compound  method  Al-Si distance to the leaving ligand in the reactant [Å]  total Wiberg-Mayer bond order to the leaving ligand  relaxed force constant of the bond that breaks [N/m]  Bader charge on the leaving ligand in the reactant [e]  electronic dissociation energy to unrelaxed fragments [kJ/mol]
gas-phase reaction Al(SiH3)Cl2 → AlCl2 + SiH3  PBE0-D3(BJ)  2.430  0.94  141  -0.55  293
gas-phase reaction Al(SiH3)3 → Al(SiH3)2 + SiH3  PBE0-D3(BJ)  2.458  0.97  126  -0.63  282